When an O atom (neighbours Ga at 1.89 Å (which has 3 O), Ga at 1.93 Å (4 O), Ga at 2.09 Å (5 O), In at 2.35 Å (6 O); 3.69 Å from the defect) at an O vacancy holding one H (charge 0; as H on metal; the missing O was bonded to 2 Ga; nearest metals Ga at 1.6 Å, Ga at 1.9 Å, Ga at 2.6 Å, In at 3.2 Å and Ga at 3.5 Å) in In-Ga-O in the amorphous phase (In:Ga at. ratio 1:2) is calculated with HSE06 on r2SCAN geometries (remark: not checked against measurements; a learned potential made the glass; it may ionize in a larger cell; this form is never the stable one in HSE06), the A_iso(¹⁷O) is -61.3 MHz, the principal ¹⁷O hyperfine coupling constant of smallest magnitude is -50.7 MHz, the ¹⁷O hyperfine tensor eigenvalue of second-largest magnitude is -51.0 MHz and the principal ¹⁷O hyperfine coupling constant of largest magnitude is -82.0 MHz.

We ran PBEsol ΔSCF on r2SCAN geometries on Ga on Al's site next to interstitial H in alpha-Al2O3 (R-3c) (charge -1, atom: O with 3 Al at 1.83 to 1.94 Å and 1 Ga at 1.95 Å, 2.0 Å from the defect) (remark: such values missed their lab check) and found that its O 1s BE shift vs. pristine crystal is -0.78 eV.

We ran detailed balance with unit sticking on optB88-vdW//rev-vdW-DF2 on the HCOOH/W(110) adsorption system (remark: the same calculation in rev-vdW-DF2 missed its lab check on binding energies) and found that its common logarithm of the desorption rate coefficient k_des in s⁻¹ at 200 °C is -0.9, its common logarithm of the desorption rate coefficient k_des in s⁻¹ at 300 °C is 2.4 and its common logarithm of the desorption rate coefficient k_des in s⁻¹ at 400 °C is 4.6.

We ran vdW-DF2 on the Br2 adsorption complex on clean Mo(110) (coverage 0.89 per nm², reacted: split into 2 × Br (on Mo), 1 Br-Br bond opened) and found that its shortest bond length between an Br atom of the adsorbate and an Mo atom of the surface is 2.73 Å.

When interstitial Si at the 30° Shockley partial in Si (Fd-3m) (Burgers vector 1/6⟨112⟩, line along ⟨110⟩, glide plane (111), core structure: glide set, with its core atoms paired along the line, one defect per 15.4 Å of line) is calculated with DFT (r2SCAN) (remark: not checked against measurements), the ε(+2/+1) − E_VBM in the bulk is 0.42 eV and the ε(+1/0) − E_VBM in the bulk is 0.47 eV.

When an In atom (bonded to 5 O; to 6 O without the defect; 2.61 Å from the defect) at an O vacancy (charge +2; the missing O was bonded to 3 In; nearest metals In at 1.9 Å, In at 2.1 Å, In at 2.6 Å, Zn at 2.9 Å and Zn at 3.3 Å) in In-Zn-O in the amorphous phase (In:Zn at. ratio 1:1) is calculated with DFT (r2SCAN) (remark: not checked against measurements; a learned potential made the glass; without the cell's charged background, about 0.2 eV higher per unit of positive charge; with the core hole its sign may differ), the initial-state ΔBE(In 1s) vs. the In mean in the defect-free film is 0.01 eV and the In 1s binding energy shift in the initial-state approximation, relative to the same atom without the defect is 0.12 eV.

We ran scalar-relativistic r2SCAN on the rubidium–platinum neutral-atom pair in isolation (lowest electronic state found, spin-unrestricted) and found that its twice the total spin projection (2S_z) at 0.35 Å is 5, its twice the total spin projection (2S_z) at 0.4 Å is 3, its twice the total spin projection (2S_z) at 0.45 Å is 1, its twice the total spin projection (2S_z) at 0.5 Å is 1, its twice the total spin projection (2S_z) at 0.6 Å is 1 and its twice the total spin projection (2S_z) at 0.7 Å is 1.

When gaseous CoCp(CO)(NCMe) (NCMe: acetonitrile) is calculated with ωB97M(2)//PBE0-D3(BJ) (remark: a ground state's spin is unsure), the ΔEST (ET − ES) is 150.3 kJ/mol.

When the gas-phase reaction MoHCl4 → MoCl3 + HCl is calculated with CCSD(T)//PBE0-D3(BJ) (remark: not checked against measurements), the ΔH(298 K) of reaction is 30.8 kJ/mol.

We ran hybrid DFT (HSE06) on a Ru_Hf center in zircon-type HfSiO4 and found that its emission bandwidth at 300 K for hole capture by a center of charge -2 is 0.64 eV.

We ran PBEsol ΔSCF on r2SCAN+rVV10 geometries on an O atom (in ClMoO2; bonded to Mo) of reacted MoO2Cl2 (split into ClMoO2 (on F, O and Zn) and Cl (on Zn)) on fluorinated wurtzite ZnO(10-10), with 11.9 F per nm² (coverage 0.75 per nm²) (remark: its lab check passed, but had no case like this; the surface is metastable, as it has a lower form; other products may be lower; less sure, as electrons probably drifted into a level that the hole pulls down) and found that its O 1s XPS binding energy referred to the vacuum level of the surface before adsorption and calibrated to a single measured peak is 537.80 eV and its O 1s CLS relative to the substrate component is 0.61 eV.

We ran harmonic transition-state theory on r2SCAN+rVV10//rev-vdW-DF2 on the reaction CHOH* → COH* + H* on Si-terminated NbSi2(10-12) (remark: the same calculation in rev-vdW-DF2 missed its lab check on barriers; the surface itself rearranges) and found that its log10 kf(200 °C) in s⁻¹ is 6.8, its log10 kf(300 °C) in s⁻¹ is 8.0 and its log10 kf(400 °C) in s⁻¹ is 8.9.

When an O atom (bonded to 4 In at 2.12 to 2.42 Å) in a-In2O3 (defect-free, quenched sample 3) is calculated with HSE06 on r2SCAN geometries (remark: such values missed their lab check; a learned potential made the glass; the sign means little, as η is near 1), the electric quadrupole coupling constant C_Q of the O-17 nucleus is -2.33 MHz.

We ran CCSD(T)//ωB97X-D3(BJ) on the gas-phase dissociation SiH2(OSiMe3) → SiH(OSiMe3) + H (remark: not checked against measurements) and found that its bond dissociation energy at 0 K is 2.41 eV.

We ran r2SCAN+rVV10 on the reaction P=O + HF → P(F)-OH of one molecule with one P=O bond in glassy phosphosilicate network of composition Si32P4O74 with 0.125 P atoms per Si (at one 1.46 Å bond picked for a low transition state, with the attacked P bonded to 4 O, and the double bond's O to 1 P) (remark: not checked against measurements; the glass is a bond-switching model) and found that its E(pre-reaction complex) − E(empty glass) − E(free molecule) is -0.65 eV.

When CH3CH2CHC* dissociation to CH3CHCHC* + H* at the (211) surface of iridium is calculated with r2SCAN+rVV10//rev-vdW-DF2 (remark: not checked against measurements), the reaction energy relative to isolated adsorbed species, without coadsorbate interactions is -0.72 eV.

When thermal Ru ALD on Ru(0001) using a Ru(EtCp)2/NH3/H2 pulse sequence (doses: 10 Pa for 2 s then 100 Pa for 10 s then 100 Pa for 10 s, with 5 s purges) is calculated with a mean-field microkinetic model on rev-vdW-DF2 (worse than guessing on published processes) (remark: this model missed its lab check; the model has no sink for the precursor's carbon, so any that stays limits growth; no growth of Ru, with solid C favoured; that may be false, as this functional puts deposition too far uphill), the net number of Ru atoms deposited per unit area per cycle at 100 °C is 0.00 atoms/nm², the net number of Ru atoms deposited per unit area per cycle at 200 °C is 0.00 atoms/nm² and the net number of Ru atoms deposited per unit area per cycle at 300 °C is 0.012 atoms/nm².

We ran r2SCAN on HSE06 geometries on the Va_Ge–Va_O center in rutile GeO2 (No. 136) (charge -1, spin 1/2, about Cs symmetry, nucleus: Ge with 6 O at 1.87 to 1.95 Å, 3.36 Å from the atom with the most spin) and found that its e²qQ/h of ⁷³Ge is 16.2 MHz and its Voronoi spin population of the atom is -0.001 electrons.

We ran DFT (r2SCAN) on (111) cleavage through a layer of substitutional Bi on Cu sites in Cu (No. 225) (4.52 Bi per nm² or 1 per 4 primitive cells of the plane, neutral cell, cut between atomic planes 2.06 Å apart, with Bi on the relaxed surface after cleaving) and found that its work function Φ (of the face with Bi) is 4.11 eV.

When the gas-phase dissociative ionization e⁻ + Ru(acac)2 → Ru(acac) + acac⁺ (rearranged) + 2 e⁻ (acac: acetylacetonato) is calculated with PBE0-D3(BJ)//ωB97X-D3(BJ) (remark: not checked against measurements; a ground state's spin is unsure), the thermodynamic threshold (T = 0 K) is 12.90 eV.

We ran r2SCAN+rVV10//PBE0-D3(BJ) on the gas-phase reaction SiBr2I2 → SiBr2I + I and found that its enthalpy change for the reaction at 298 K is 266.0 kJ/mol.

We ran DFT (r2SCAN) on w-Al0.67Sc0.33N with 6.25% Ge and 2.08% compensating vacancies on the cation sublattice (stress-free, one quasi-random Al28Sc16Ge3N48 cell, uniform polarization reversal through the layered hexagonal structure) (remark: the same calculation in r2SCAN+rVV10 missed its lab check; real films switch at far lower fields) and found that its intrinsic coercive field from the maximum slope of the switching path, forward is 15.8 MV/cm and its intrinsic coercive field for backward switching, from the steepest slope of the energy path is 16.7 MV/cm.

We ran LC-ωPBE-D3(BJ)/SMD//B3LYP-D4 on the aqueous-phase reaction of HF with the cyclic silicon nitride cluster Si(NH2)2NH(SiH2NH)3 that breaks the Si–N bond of Si(NH2)2-NH (3 further explicit waters, etchant at 1 mol/L, an alternative to the lowest path found, associative path) (remark: this method missed its lab check; ωB97M-V's Si-N barriers are far below those from measured etch rates) and found that its free energy of activation ΔG_act (25 °C, max. rise from reactants or any prior minimum) is 67.5 kJ/mol.

When the Ge_Ga–O_i center in monoclinic Ga2O3 (charge -1, on the Ga site with 4 O at 1.84 to 1.87 Å) is calculated with DFT (r2SCAN) (remark: such values missed their lab check, which had only other elements), the initial-state Ga 2p BE shift vs. pristine bulk (one atom, 3.9 Å from defect center) is -0.11 eV and the initial-state Ga 2p BE shift vs. pristine bulk (one atom, 4.7 Å from defect center) is -0.74 eV.

We ran DFT (r2SCAN) on the Σ3 (110) twist grain boundary in L12 Al3Sc (remark: not checked against measurements; the cut leaves faces that lie above the crystal's plain ones) and found that its separation energy is 2.20 J/m2.

When a K_Si center in 4H-SiC (No. 186) (on the 2a site with 4 C neighbours at a mean 1.88 Å) is calculated with DFT (r2SCAN) (remark: the spin is unsure), the m_loc(K), q = -2, PAW-sphere projection is 0.09 Bohr magnetons.

We ran DFT (r2SCAN) on an As_Zr center in monoclinic ZrO2 (No. 14) (charge -1) (remark: such values missed their lab check) and found that its initial-state O 1s BE shift vs. pristine bulk (one atom, 2.7 Å from defect center) is -0.64 eV, its mean initial-state O 1s binding energy shift of 2 atoms at 3.5 Å from the defect centre, relative to the pristine crystal is -0.07 eV, its initial-state O 1s BE shift vs. pristine bulk (one atom, 3.7 Å from defect center) is -0.12 eV and its initial-state O 1s BE shift vs. pristine bulk (one atom, 4.7 Å from defect center) is -0.34 eV.

We ran r2SCAN+rVV10//rev-vdW-DF2 on the reaction I2* → 2 I* on Si-terminated CoSi2(111) (remark: not checked against measurements) and found that its reaction energy relative to isolated adsorbed species, without coadsorbate interactions is -1.98 eV.

We ran transition-state theory on r2SCAN+rVV10 on the etch step (*O)2Si(OH)2 + HF(g) → (*O)SiF(OH)2 + *OH (HF breaking the Si-O back bond; once the site has reacted with 1 H2O) on α-cristobalite SiO2(101) slab terminated by 4.9 single Si–OH groups per nm² of surface (1.63 nm² cell) (remark: this method missed its lab check on barriers) and found that its decadic logarithm of the barrier-crossing frequency per vacant site in s⁻¹ from the gas at 1 Torr and 250 °C is -5.2, its decadic logarithm of the barrier-crossing frequency per vacant site in s⁻¹ from the gas at 1 Torr and 600 °C is -2.5, its decadic logarithm of the barrier-crossing rate constant in s⁻¹ from the adsorbed state at 25 °C is -10.7, its decadic logarithm of the barrier-crossing rate constant in s⁻¹ from the adsorbed state at 250 °C is -1.1 and its decadic logarithm of the barrier-crossing rate constant in s⁻¹ from the adsorbed state at 600 °C is 4.0.

We ran PBE0-D3(BJ)//ωB97X-D3(BJ) on e + Al(CF3)Cl → Cl + Al(CF3)+ + 2e (dissociative ionization, gas phase) (remark: not checked against measurements) and found that its thermodynamic threshold (T = 0 K) is 12.02 eV.

We ran HSE06-D3(BJ)//r2SCAN+rVV10 on pentakis(dimethylamido)tantalum adsorbed on Cu2O(100) with bridging OH at an areal density of 5.6/nm², standing in for copper's native oxide (1.43 nm² cell) (remark: not checked against measurements) and found that its molecular adsorption energy (negative if bound) is -1.31 eV.

When the lithium silver germanide LiAg2Ge (No. 225) is calculated with LAK (remark: not checked against measurements), the AFS (sum of spin-up and spin-down) is 26.4 Å⁻², the mean Fermi velocity vF is 11.1 ×10⁵ m/s and the DOS at EF is 0.240 states/(eV atom).